crystal; space group; system; theory; remark; binding energy to the dislocation (positive if they attract, Fermi level at mid-gap, charge -1 at the core and -2 in the bulk) [eV]; binding energy to the dislocation (positive if they attract, charge 0) [eV]; binding energy to the dislocation (positive if they attract, charge -1) [eV]; binding energy to the dislocation (positive if they attract, charge -2) [eV]
SiC; P63mc; Mg on Si's site at the C core of the basal 90° Shockley partial, 4H polytype, Burgers vector 1/3⟨1-100⟩, line along ⟨11-20⟩, glide plane (0001), core structure: glide set, with the single-period reconstruction, one defect per 12.3 Å of line; HSE06 on r2SCAN geometries; the same calculation in r2SCAN missed its lab check in Si; 1.02; 2.13; 1.44; 0.98